BiSc₃Se₂Te₃S, 2D slab
functional: PBEsol0
remark: doubtful
ionization energy: 6.8 eV

(112̄0)-oriented InGaAsBi surface (R3m, no. 160), film 11.0 angstroms in thickness
functional: PBEsol+D3(BJ)
ionization energy: 4.4 eV

(112̄0)-oriented Cd₂SSe surface (P3m1, no. 156), film 8.4 angstroms in thickness
functional: HSE06 hybrid DFT
ionization energy: 6.6 eV

(112̄0)-oriented delafossite LaCuO₂ surface, film 5.7 angstroms in thickness
functional: DFT (PBEsol)
ionization energy: 3.3 eV